First-principles data

Crystal  Symmetry  Case  Method  Remark  Result
pristine (100) surface of TiN  -  inhibitor layer of butyltrihydroxysilane (bound by Si(nBu)(OH)3 → SiC4H11O3* + ½ H2), 1.78 nm² cell  RPBE//r2SCAN+rVV10  r2SCAN+rVV10 missed its lab check on layers' densities and losses; its electronic state is in doubt  areal density at saturation (limit: no sites left, or further molecules bound more than 1.6 eV less strongly than the first) 4.5 molecules per nm²
an isolated pair of neutral Fe and Y atoms  -  lowest electronic state found, the interaction energy over the bare nuclei's repulsion  scalar-relativistic r2SCAN  not checked against measurements  Coulomb screening factor for atoms 0.6 Å apart 0.0380; Coulomb screening factor for atoms 0.7 Å apart 0.0253; Coulomb screening factor for atoms 0.8 Å apart 0.0161; Coulomb screening factor for atoms 0.9 Å apart 0.0103; Coulomb screening factor for atoms 1 Å apart 0.00669; Coulomb screening factor for atoms 1.1 Å apart 0.00432
Ta₂AlC  P6₃/mmc  hydrogen trapped by the tantalum vacancy, H next to 1 Al and 2 Ta, including the vacancy's formation, H taken from H2 gas, removed Ta referred to the pure element  PBEsol on rescaled r2SCAN geometries  not checked against measurements  solution energy E_sol excluding zero-point energy 3.48 eV; E_sol incl. r2SCAN ZPE 3.57 eV
C54 TiSi2  Fddd  Ag migration by the vacancy mechanism, path: the lowest for long-range travel along one line, on Ti's site, paired with a vacancy of Ti  PBEsol  not checked against measurements  diffusion energy barrier 4.32 eV
clean (100) surface of germanium with p(2×2) ordering of buckled dimers  -  Mo atom (bonded to 2 O and 2 Cl, and to Ge of the surface) of intact adsorbed MoO2Cl2, coverage 0.78 per nm²  PBEsol ΔSCF on r2SCAN+rVV10 geometries  its lab check passed, but had no case like this; its calibration, in a metal, may not carry over; less sure, as electrons probably drifted into a level that the hole pulls down; less sure for a transition metal in a compound  Mo 3d5/2 binding energy (referenced to the vacuum level of the adsorbate-free surface, calibrated to one measured line) 235.03 eV
Hacac adsorbed on Al/Rh-terminated RhAl(110)  -  Hacac: acetylacetone (enol)  optB88-vdW//rev-vdW-DF2  the same calculation in rev-vdW-DF2 missed its lab check  adsorption energy E_ads (negative = bound) -1.22 eV; formation energy w.r.t. CH₄(g) + H₂O(g) + H₂(g) 4.01 eV
m-zirconia  -  Ge_Zr center, charge +1, spin 1/2, about C1 symmetry, nucleus: Zr with 7 O at 2.02 to 2.29 Å, 2.14 Å from the atom with the most spin  HSE06  the isotropic part is numerically unsure by about 3 MHz; the isotropic part lacks core polarization  smallest-magnitude principal value of the ⁹¹Zr hyperfine tensor 11.4 MHz; ⁹¹Zr principal hyperfine coupling constant of intermediate magnitude 12.6 MHz; ⁹¹Zr principal hyperfine coupling constant of largest magnitude 13.5 MHz
an extra Ba atom in amorphous Al2O3  -  charge +2, Fermi level at mid-gap, mean over cells' lowest sites  r2SCAN  not checked against measurements; a learned potential made the glass; the glass settled further in some cells  heat of solution relative to bulk Ba -2.46 eV; dissolution energy with respect to a free Ba atom -4.47 eV
gas-phase reaction SiH(NMe2)3 → Si(NMe2)2 + HNMe2  -  -  ωB97M(2)//PBE0-D3(BJ)  not checked against measurements  H_TS − H_reactants at 298 K, single step 299.7 kJ/mol
the reaction CCHCHCHC* → CHCHCHC* + C* on Ru(0001) precovered with 9.8 O per nm²  -  1.02 nm² cell  rev-vdW-DF2  this method missed its lab check on clean surfaces' barriers; the barrier may be too low, as DFT didn't follow the whole path  E_a from the adsorbed reactant 2.66 eV; reverse reaction barrier with respect to separately adsorbed products 1.13 eV; change in transition-state energy from the clean surface, with both energies relative to the gas 2.66 eV
zero-bias junction of FE Hf₀.₅Zr₀.₅O₂(001) (Pca2_1) with Ta-terminated TaN(111) on both sides  -  8 cation planes thick, ordered alloy, rock-salt TaN strained to fit the film, abrupt single-domain model, polarization counted from cubic fluorite, polarized from bottom to top, with one O vacancy in the outermost layer at the bottom interface, one per 79 Å², neutral cell, planes counted from the interface that the polarization points away from  r2SCAN+rVV10  not checked against measurements; an electrode reconstructed  average cation Bader charge in cation layer 7 2.66 e; average cation Bader charge in cation layer 8 2.15 e
reaction 11/3 WSi2(s) + W(C6H6)2(g) → 22/3 SiC(s) + 14/3 WC(s) + 6 H2(g)  -  -  RPBE//rev-vdW-DF2  this method missed its lab check, putting depositions too far uphill  electronic contribution to the reaction energy -1.86 eV; Δ_rG at 200 °C, p_i = 1 bar for every gas -5.52 eV; Δ_rG at 300 °C, p_i = 1 bar for every gas -6.00 eV; Δ_rG at 400 °C, p_i = 1 bar for every gas -6.48 eV